Simulation summary

With RPBE-D3//r2SCAN+rVV10, we obtain for Cl2 adsorbed on H-terminated Si(100)-(2×1) with one H per dimer atom (coverage 0.85 per nm², reacted: split into 2 × Cl (on Si), 1 Cl-Cl bond opened) (remark: not checked against measurements; other products may be lower) a reactive adsorption energy from the gas (negative if exothermic) of -3.39 eV. With ωB97M-V//ωB97X-D3(BJ), we obtain for the abstraction SiF4(g) + CH3(g) → SiF3(g) + CH3F(g) a Eckart tunneling factor at the highest transition state (100 °C) of 1.9, a Eckart tunneling factor at the highest transition state (200 °C) of 1.5, a Eckart tunneling factor at the highest transition state (300 °C) of 1.3 and a Eckart tunneling factor at the highest transition state (400 °C) of 1.2. Calculations on an O atom (neighbours Ga at 1.90 Å (which has 5 O), In at 2.09 Å (6 O), In at 2.10 Å (5 O); 2.55 Å from the defect) at an O vacancy (charge +2; the missing O was bonded to 2 In and 1 Zn; nearest metals Zn at 2.1 Å, In at 2.2 Å, In at 2.4 Å, Ga at 3.1 Å and Ga at 3.4 Å) in amorphous InGaZnO4 with LAK ΔSCF on r2SCAN geometries (remark: not checked against measurements; a learned potential made the glass; without the cell's charged background, about 0.2 eV higher per unit of positive charge) yield a core-level O 1s binding-energy shift (relative to its element's mean in the defect-free film) of -0.07 eV. With r2SCAN meta-GGA, we obtain for a freestanding nanowire (growth direction [100], diameter 0.92 nm) of scandium trialuminide in Pm-3m, no. 221 (modeled as a periodic Al12Sc4 cell of 16 atoms) a density of states at the Fermi level of 0.329 states/(eV atom). Calculations on one NO molecule in organosilica glass (SiCOH) with Si:CH3 = 3:2 (model composition Si27C18O45H54) (saddle point at a single cell's diffusion bottleneck, whose center is 1.74 Å from the closest atom of the guest-free glass, closest contact d(O–H) = 2.51 Å) with r2SCAN+rVV10 (remark: the glass is a bond-switching model; the search can miss sites where the gas takes an electron or reacts; what the saddle joins is unconfirmed; the top is approximate, as no saddle converged) yield a Bader charge of the molecule of -0.02 e, a share of the free molecule's spin that stays on it of 0.99, a bond length in the molecule of 1.167 Å, a largest displacement of an atom of the glass of 1.27 Å and a strain energy of the glass of 0.12 eV. Calculations on a Rh substitutional on Ga in gallium(III) nitride (net spin moment: 0 μB for charge +2, 1 μB for charge +1) with r2SCAN + one-dimensional multiphonon theory with HSE06 coupling (remark: from an extrapolated curve; other routes probably dominate; such values missed their lab check badly, and real capture can be far faster) yield a direct multiphonon capture cross-section at 300 K (electron capture at charge +2) of 1.4e-22 cm². Calculations on one H2 molecule in a-BN with sp² hybridization (lowest-energy site in one cell, centered 2.99 Å from the nearest atom of the pristine glass, shortest contact H–N 2.99 Å) with PBE0-D3(BJ) on r2SCAN+rVV10 geometries (remark: not checked against measurements; the glass is a bond-switching model; for the intact gas, which may also react with the glass) yield a solution energy (from the free gas, negative if bound) of -0.18 eV. Calculations on one Ag atom on free-standing graphene with a single C vacancy under 4% biaxial tensile strain with RPBE on r2SCAN+rVV10 geometries (remark: the same calculation in r2SCAN+rVV10 missed its lab check) yield a binding energy (at its deepest site, against the free atom, positive if bound) of 1.89 eV, an energy relative to the free atom (at the transition state for passing through) of 0.03 eV, an energy relative to an adatom on the pristine sheet (at its deepest site) of -2.15 eV and an energy relative to an adatom on the pristine sheet (at the transition state for passing through) of -0.24 eV. With r2SCAN+rVV10, we obtain for the reaction Si-O + HCl → Si-Cl + H-O of one molecule with one Si-O bond in amorphous SiO2 containing one OH for every six silicon atoms (simulated as Si36O75H6) (precursor state, intact molecule beside a representative 1.59 Å bond in a 172° Si–O–Si bridge, target Si bound to 4 O, departing O to 2 Si) (remark: the glass is a bond-switching model) a distance from the attacked Si to the leaving O of 1.59 Å, a distance from the attacked Si to the molecule's Cl of 3.28 Å, a distance from the molecule's Cl to the transferred H of 1.29 Å and a distance from the leaving O to the transferred H of 3.21 Å. With r2SCAN meta-GGA, we obtain for C11b MoSi2 with S substituted on Mo sites at the (112)[1-10] symmetric tilt grain boundary (area per solute atom of 0.82 nm²) (remark: not checked against measurements) a Rice-Wang change in the work of separation per solute atom (negative if embrittling) (solute at its most stable site on either fracture surface) of -3.21 eV, a change in the work of separation per area (solute at its most stable site on either fracture surface) of -0.63 J/m² and a free-surface segregation energy from a substitutional site in bulk MoSi2 (negative if bound) (solute at its most stable site on either fracture surface) of -5.35 eV. Calculations on an O atom (bonded to 2 In and 1 Zn; 3.69 Å from the defect) at an O vacancy (charge 0; the missing O was bonded to 1 In, 1 Ga and 1 Zn; nearest metals Ga at 1.7 Å, In at 1.8 Å, Zn at 2.5 Å, Zn at 3.3 Å and Zn at 3.5 Å) in amorphous In-Ga-Zn-O (In:Ga:Zn = 1:3:6) with HSE06 on r2SCAN geometries (remark: such values missed their lab check; a learned potential made the glass) yield a quadrupole coupling C_Q of ¹⁷O of 4.90 MHz. Calculations on single Sc atom on free-standing monolayer 1H-WSe2 with a single W vacancy with rev-vdW-DF2 on r2SCAN+rVV10 geometries (remark: not checked against measurements; leaving the opening costs more) yield a barrier to pass through the sheet from its deepest site of 4.51 eV.